DFT results

Calculations on rhombohedral WTa₃K₂O₁₂ (R-3m, rhombohedral) with r2SCAN yield a ħω_p of 1.07 eV, a vF,rms of 1.33 ×10⁵ m/s, a ρλ of 62.5 ×10⁻¹⁶ Ω m², a minimum unscreened plasma frequency of 0.67 eV, a largest intraband plasma frequency of 1.22 eV and a ρλ product along the best axis of 49.3 ×10⁻¹⁶ Ω m². With r2SCAN, we obtain for orthorhombic AgZr₂Sc (Pmma, orthorhombic) an imaginary part of the interband dielectric function at 0.5 eV of 73, an imaginary part of the interband dielectric function at 0.75 eV of 60, an imaginary part of the interband dielectric function at 1 eV of 42, an imaginary part of the interband dielectric function at 1.25 eV of 30, an imaginary part of the interband dielectric function at 1.5 eV of 28 and an imaginary part of the interband dielectric function at 2 eV of 24.